Simulation summary

## O/Mo(110) (2×1), θ = 0.5 ML, threefold-hollow adsorption, one impact of a neutral 25 eV Xe atom, incident along the normal, on a line that passes 0.97 Å from Mo 0.1 Å below the top and 1.70 Å from Mo at the top, slab at 0 K
r2SCAN molecular dynamics results
remark: not checked against measurements; one trajectory, not a mean
final translational energy E_f of scattered Xe: 1.87 eV
E_f/Ei of the scattered Xe: 7.5 %
polar exit angle θf of scattered Xe, measured from the normal: 15 degrees
angle through which the reflected Xe projectile is deflected from its original direction: 165 degrees